Compound; System; Theory; Remark; Surface-normal component of the infrared intensity per cell [km/mol]
Q³ α-cristobalite SiO2(101) surface (4.9 SiOH nm⁻²); "band of the bend of OH bonded to Si (mixed with the Si-O stretch of OH bonded to Si; motion of the slab's own bonds; the lower in wavenumber of 2 such; 4 modes per cell) at the reacting site before the step Ge-O-H* + HfCl4 → Ge-O-HfCl3* + HCl (earlier: GeCl4 binds at O-H and loses Cl as HCl, then H2O replaces the grafted group's Cl with OH, releasing HCl (three times)), simulation cell of 1.6 nm²"; r2SCAN+rVV10; not checked against measurements; 45